Calculated properties

Ti4Ta2O13 [C2/m] / DFT-r2SCAN / K_0: 202 GPa
monoclinic NaMgAlP₂ [P2₁/c, #14] / DFT-HSE06 / theoretical energy gap: 2.62 eV
rhombohedral Sc₂ZrWRu₄ [R3̄m, #166] / DFT-r2SCAN / shear modulus: 99 GPa / Young's modulus E: 255 GPa
cubic YZrAs₂ [Fd3̄m, #227] / DFT-r2SCAN / K_0: 103 GPa
tetragonal TaO₂F [P4/mmm, #123] / DFT-HSE06 / theoretical direct gap E_g^dir: 4.56 eV [measured: TaO2F (Pm-3m): optical gap = 4.1 eV (powder, diffuse reflectance)]
monoclinic Li₂GeO₃ [C2/c, #15] / DFT-PBEsol / calculated density: 4.41 g/cm3 / ΔE vs. competing phases: -55 meV atom⁻¹ [measured: Li2GeO3 (orthorhombic, Cmc21): density = 3.53 g/cm³]
cubic LiTiRhGe [F4̄3m, #216] / DFT-HSE06 / theoretical direct gap E_g^dir: 2.27 eV / bandgap calculated with spin–orbit coupling (SOC): 1.86 eV
orthorhombic Sr₃LaAl₈ [Pmma, #51] / DFT-r2SCAN / shear modulus: 36 GPa / Young's modulus E: 88 GPa
RbCu3Al4O8 [R-3m] / DFT-r2SCAN / V/N: 10.5 A^3/atom
triclinic Ni(NO₃)₂ [P1̄, #2], (012̄) face / DFT-PBEsol / ionization energy: 6.66 eV
CsNd12Te14 [Pmm2] / r²SCAN+rVV10 / formation energy per atom: -1.68 eV/atom
cubic perovskite SrTiO₃ / DFT-r2SCAN / calculated density: 5.11 g/cm3 / ΔE vs. competing phases: -46 meV atom⁻¹ / E_coh: 6.45 eV/atom [measured: density = 5.1 g/cm³ (cubic, 298 K)]
hexagonal YZn₃P₃ [P6₃/mmc, #194] / the study of doping limits (r²SCAN, against HSE06's band edges) / p-type dopability limit above the valence band edge: -0.25 eV / n-type doping limit (E_CBM − E_F): -0.04 eV
orthorhombic LiHg₂InS₄ [Pmn2₁, #31] / r²SCAN+rVV10 / shear modulus: 15 GPa / Young's modulus E: 41 GPa
Tm2BeO4 [Pnma] / DFT-r2SCAN (remark: 4f moments left out) / net spin moment: 0.00 μB/atom
hexagonal Mo₃Co₂Si₃ [P6₃/mcm, #193] / DFT-r2SCAN / V/N: 12.7 A^3/atom
cubic Zn₃BeS₄ [P4̄3m, #215] / r²SCAN+rVV10 / net spin moment: 0.00 μB/atom
orthorhombic CoPtP [Pmn2₁, #31], (010) face, spin polarisation off / DFT-r2SCAN / surface energy: 1.51 J/m2
Ba2AcSF5 [P4/nmm] / DFT-r2SCAN / net spin moment: 0.00 μB/atom
hexagonal Y₄BiSb₃ [P6₃/mmc, #194] / DFT-r2SCAN / K_0: 62 GPa
Rb2ZnTe2 [P42/mcm] / r²SCAN+rVV10 / net spin moment: 0.00 μB/atom
monoclinic TlMg₇RhSn₁₅O₄₀ [Pm, #6], (010) face / DFT-r2SCAN / surface energy: 0.93 J/m2
ThCr2Si2-type PrCo₂P₂ / DFT-r2SCAN / formation energy per atom: -0.98 eV/atom
rhombohedral NaTa(BO₃)₂ [R3̄, #148] / DFT-r2SCAN / net spin moment: 0.00 μB/atom
monoclinic Sr₃ONF [P2₁/m, #11] / DFT-HSE06 / theoretical energy gap: 2.73 eV
Li6Hg3Al4SiS14 [P3] / DFT-r2SCAN / calculated density: 3.47 g/cm3 / ΔE vs. competing phases: 29 meV atom⁻¹ / E_coh: 3.68 eV/atom
Ba2Cu3O5 [Cmmm] / r²SCAN+U / formation energy per atom: -1.66 eV/atom
hexagonal HfNiSb [P6₃mc, #186] / DFT-r2SCAN / net spin moment: 0.00 μB/atom
hexagonal Ge₂Ta₄N₃ [P6̄m2, #187] / DFT-r2SCAN / formation energy per atom: -0.77 eV/atom
hexagonal Mn₃GaC₂ [P6₃/mmc, #194] / DFT-r2SCAN / shear modulus: 115 GPa / Young's modulus E: 283 GPa
monoclinic Ti₅N₂ [C2/c, #15], (211̄) face / DFT-r2SCAN / surface energy: 2.40 J/m2
tetragonal TaMoO₄ [P4̄2₁m, #113], (110) face / DFT-r2SCAN / r2SCAN molecular adsorption energy of H₂: -0.45 eV